First-principles data

Ta2CrTiMn2 (C2/m) was studied in BLYP, where its net magnetic moment μ equals 0.23 Bohr magnetons per atom. Within r²SCAN+SOC, PrInSe2 (Amm2) is found to have a net magnetic moment μ of 0.53 Bohr magnetons per atom. Sc2CoIn (P4/mmm) (under biaxial strain of -1.5% in the (100) plane) was studied in HISS, where its net magnetic moment μ equals 0.30 Bohr magnetons per atom. NaLa2FeO6 (R-3) was studied in r²SCANh, where its net magnetic moment μ equals 0.30 Bohr magnetons per atom. MnPbAl2 (I4/mmm) was studied in DFT-PBEsol, where its net magnetic moment μ equals 0.79 Bohr magnetons per atom. Within DFT-PBEsol, L12 Ni3Fe (Pm-3m) (under biaxial strain of +1.2% in the (001) plane) is found to have a net magnetic moment μ of 1.18 Bohr magnetons per atom. Experiment gives unstrained Fe0.25Ni0.75 (Pm-3m) a saturation moment per atom of 1.22 μB (single crystal, 300 K, atomically ordered, volume magnetization). Within hybrid DFT (HSE06), Hf2FeCu (Fm-3m) is found to have a net magnetic moment μ of 0.05 Bohr magnetons per atom. Ba3FeNb2O9 (P-3m1) was studied in AM05+SOC, where its net magnetic moment μ equals 0.07 Bohr magnetons per atom.